DFT results

Y6PtZn5 (space group Cmmm), (010) surface, 7.4 Å film by r2SCAN meta-GGA → surface energy σ 1.21 J/m^2
cubic HfFeRhAl (space group F-43m), (1 1 0) surface plane, film thickness 8.6 Å by r2SCAN meta-GGA (remark: doubtful: it includes the strain energy of another functional's geometry) → surface energy σ 2.23 J/m^2
Fe3PtNi2, (110) film, about 7 Å thick (on the ordered crystal's own axes), with Mn for the outermost Fe by DFT (PBEsol) → magnetic moment per atom 1.90 μB/atom
monoclinic H<sub>2</sub>CuSe<sub>2</sub>O<sub>6</sub> (space group P2<sub>1</sub>/c), point defect Al<sub>Cu</sub>, site fraction 1/4 by r2SCAN meta-GGA (remark: not the ground state; doubtful) → net μ<sub>spin</sub> per cell 2 μB
monoclinic Mn<sub>2</sub>TiS<sub>4</sub> (space group Cm), (0 1 0) surface plane, film thickness 4.8 Å by r2SCAN meta-GGA (remark: doubtful) → conduction band minimum below the vacuum level 5.27 eV
orthorhombic TaIr<sub>5</sub> (space group Cmmm), (0 1 0) surface plane, film thickness 11.6 Å by WC (remark: doubtful: it includes the strain energy of another functional's geometry) → surface energy σ 2.96 J/m^2
orthorhombic ScZr<sub>2</sub>Bi (space group Cmcm), (0 0 1) surface plane, film thickness 8.5 Å by BEEF-vdW (remark: doubtful: it includes the strain energy of another functional's geometry) → surface energy σ 1.35 J/m^2
Co5InRhNi (space group Pm) by DFT (PBEsol) → average nearest-neighbor distance around In (CN = 12) 2.665 Å, average nearest-neighbor distance around Rh (CN = 12) 2.638 Å
tetragonal CoNi<sub>2</sub>Al<sub>2</sub> (space group I4/mmm), (0 0 1) surface plane, film thickness 14.4 Å by HSE06 hybrid DFT → theoretical band gap 0.00 eV
hexagonal Sr<sub>2</sub>CoCuP<sub>2</sub> (space group P-6m2) by DFT (PBEsol) → density of states within about 0.2 eV of the Fermi energy 0.660 states/eV per atom, spin polarisation of the electronic states near the Fermi level -2.25 %, shear modulus (VRH average) 43.29 GPa, E<sub>VRH</sub> 109.7 GPa, elastic stiffness constant C<sub>11</sub> 149.1 GPa, elastic stiffness constant C<sub>12</sub> 54.11 GPa
tetragonal MgIrZn<sub>2</sub> (space group I4/mmm), (1 0 0) surface plane, film thickness 3.8 Å by HSE06 hybrid DFT (remark: doubtful) → density of states within about 0.2 eV of the Fermi energy 0.442 states/eV per atom
CaGa2Sn (space group Pnma) by PET-OMAD-S (machine-learned potential) (remark: without LO-TO splitting) → highest Γ-point phonon frequency 232 cm-1
tetragonal Ca<sub>2</sub>SnO<sub>4</sub> (dicalcium stannate) (space group I4/mmm) by HSE06 hybrid DFT → cell length a 4.007 Å, cell parameter along the c axis 11.97 Å, ρ<sub>calc</sub> 4.545 g/cc, mean nearest-neighbor separation 2.064 Å, mean shortest distance from Ca to any other atom 2.182 Å
tetragonal Sr<sub>3</sub>AsClBr<sub>2</sub> (space group P4/mmm), point defect Cl<sub>Br</sub>[0], 28 atoms per supercell, pure elements as reference by PET-OMat-S+D3(BJ) (machine-learned potential) → energy of formation -0.50 eV
monoclinic CoRh<sub>3</sub>Ni<sub>4</sub>Cu<sub>6</sub> (space group Pm) by DFT (PBEsol) → ρ<sub>calc</sub> 10.02 g/cc, mean nearest-neighbor separation 2.497 Å, cell length a 4.412 Å, b lattice parameter 2.562 Å, cell parameter along the c axis 14.50 Å, angle β between the conventional lattice vectors a and c 96.05 deg
tetragonal Ti<sub>5</sub>Se<sub>4</sub> (space group I4/m), point defect Cd<sub>Ti</sub> (7-fold site), site fraction 1/15 by r2SCAN-L → density of states within about 0.4 eV of the Fermi energy 0.770 states/eV per atom
monoclinic Ta<sub>2</sub>IrNiSi<sub>4</sub> (space group Pm) by DFT (PBEsol) → volume per atom 14.2 A^3/atom
tetragonal LaCu<sub>2</sub>SnSb (space group P4/nmm), (1 1 0) surface plane, film thickness 8.8 Å by DFT (PBEsol) (remark: doubtful: the cells may differ in a second way, such as a distortion that only some of them made, so their differences needn't come from the stated change) → work function 3.92 eV
rhombohedral MgPt<sub>3</sub>Ga<sub>3</sub> (space group R-3) by r2SCAN+SOC (remark: doubtful: it includes the strain energy of another functional's geometry) → ΔH<sub>f</sub> -0.69 eV atom⁻¹
trigonal Zr<sub>3</sub>Fe<sub>3</sub>NiGe<sub>2</sub> (space group P31m) by r2SCAN+rVV10 → density of states within about 0.4 eV of the Fermi energy 0.639 states/eV per atom, spin polarisation of the electronic states near the Fermi level -27.12 %, maximum atom-resolved spin moment 2.844 μB
In3Al4P2As5 (space group Cm) by MACE-MPA-0 (machine-learned potential) → volume per atom 25.0 A^3/atom
tetragonal Ti<sub>5</sub>WCo<sub>4</sub> (space group P4/mmm), (1 1 0) surface plane, film thickness 4.3 Å by HSE06 hybrid DFT (remark: doubtful) → density of states within about 0.2 eV of the Fermi energy 0.564 states/eV per atom
tetragonal ordered Mg<sub>0.5</sub>Zn<sub>0.5</sub>Rh (space group P4/mmm), point defect Rh<sub>Mg</sub>[0], simulation box of 32 atoms by HSE06 hybrid DFT → density of states within about 0.4 eV of the Fermi energy 0.424 states/eV per atom
orthorhombic Sr<sub>5</sub>Tl<sub>3</sub> (space group Fmmm), point defect V<sub>Tl</sub>[0] (10-fold site), 32-atom cell, Sr-rich growth conditions by DFT (PBEsol) → energy of formation 0.33 eV
orthorhombic YCo<sub>2</sub>Ge<sub>2</sub> (space group Cmme), point defect Zn<sub>Co</sub> (5-fold site), site fraction 1/12 by r2SCAN+rVV10 → density of states within about 0.4 eV of the Fermi energy 0.599 states/eV per atom
rhombohedral LaHfP<sub>2</sub> (space group R-3m), point defect B<sub>i</sub>[0], simulation box of 28 atoms by r2SCAN meta-GGA → density of states within about 0.4 eV of the Fermi energy 0.346 states/eV per atom
tetragonal ScZr<sub>4</sub>N<sub>4</sub> (space group I4/m), point defect In<sub>Sc</sub>, site fraction 1/4 by MS-B86bl (remark: doubtful: it includes the strain energy of another functional's geometry) → substitutional energy 3.96 eV
trigonal Zr<sub>3</sub>RuRh<sub>2</sub> (space group P-3m1), (10-10) surface plane, film thickness 4.0 Å by r2SCAN meta-GGA → mean nearest-neighbor separation 2.575 Å, vertical distance between the film's topmost and bottommost nuclei 2.628 Å, min. internuclear distance 2.478 Å
trigonal Fe<sub>2</sub>Co<sub>2</sub>PtNi (space group P-3m1) by PBEsol+DMFT → largest paramagnetic-state d-shell local moment at long times 2.446 μB, maximum short-time (τ = 0) d-shell moment 2.706 μB
tetragonal Zr<sub>2</sub>AuAl<sub>2</sub> (space group P4/mbm), point defect Pt<sub>Au</sub>, site fraction 1/8 by r2SCAN meta-GGA → cell length a 6.580 Å, cell parameter along the c axis 4.323 Å, ⟨d<sub>NN</sub>⟩ (dopant site, 4-fold coordination) 2.503 Å, volumetric strain based on volume per atom -0.364 %
monoclinic ordered Cs<sub>0.5</sub>Rb<sub>0.5</sub>KPdTe<sub>2</sub> (space group C2) by RS-DDH → theoretical band gap 1.20 eV
tetragonal CrCo<sub>8</sub> (space group I4/mmm), point defect Fe<sub>Co</sub> (next to 11 Co and 1 Cr), site fraction 1/24 by r2SCAN meta-GGA → cell length a 7.518 Å, cell parameter along the c axis 3.527 Å, ⟨d<sub>NN</sub>⟩ (dopant site, 12-fold coordination) 2.504 Å, volumetric strain based on volume per atom 0.352 %